Ca2Rh3Zn (R-3m), neutral Rh-on-Zn antisite, 24-atom cell; r2SCAN+D3(BJ)-ATM; density of states within about 0.4 eV of the Fermi energy 0.682 states/eV per atom
Si4C3Ge (#26), (110) surface plane, t_film = 8.6 Å; LDA; electron affinity χ 4.43 eV
Fe4Co5 (#139); PBEsol; mean atomic volume 10.9 A^3/atom
TiRuBi2O8 (Amm2); r2SCAN; density of states within about 0.4 eV of the Fermi energy 0.369 states/eV per atom
Cs2ZnSnTeSe3 (Cm); r2SCAN; incompressibility 20 GPa
YPdBC, thin film exposing the (100) face, thickness ≈ 9 Å, indices referred to the ordered cell, Rh substituted for the outermost Pd; PBEsol; work function Φ 3.91 eV
HfZr3Zn8 (#156), neutral Zr vacancy (next to 3 Hf, 12 Zn and 1 Zr), relative to the pure elements, supercell of 36 atoms; MS0 (remark: doubtful: it includes the strain energy of another functional's geometry); formation enthalpy 1.86 eV
FeNiGa2 (#123), Zn substituting for Ga, 1 of 16 replaced; r2SCAN; unit-cell parameter a 3.990 Å; cell parameter along the c axis 2.940 Å; average distance from the dopant site to its 8 nearest neighbors 2.498 Å; ΔV_atom/V_atom -0.125 %
Ru2Al3 (#139), As substituting for Ru, doped with 25% arsenic; PBEsol; density of states within about 0.4 eV of the Fermi energy 0.238 states/eV per atom
Fe3Al2B2 (Cmmm), (110) surface, 5.7 Å film; PBEsol; avg. NN distance r_NN 2.116 Å; separation of the film's two opposite outermost atomic planes 5.178 Å; shortest interatomic distance 1.724 Å
Hf2ZrTi2S10 (#12), 2D form, 1L; r2SCAN+D3(BJ); IP 6.47 eV
ZnBi2O6 (#162); r2SCAN; unit-cell parameter a 5.452 Å; cell parameter along the c axis 4.468 Å
Cu2AlTeSe2 (#36), (110) surface plane, t_film = 11.9 Å; HISS; work function Φ 5.89 eV
Cd5OS4 (#119); HSE06; computed min. direct gap 1.709 eV
Nb2Mo (#139), (001) surface plane, t_film = 14.6 Å; LDA; density of states within about 0.2 eV of the Fermi energy 1.056 states/eV per atom
In2PSb, (110) film, about 9 Å thick, with N for the outermost P; HSE06; computed min. direct gap 1.107 eV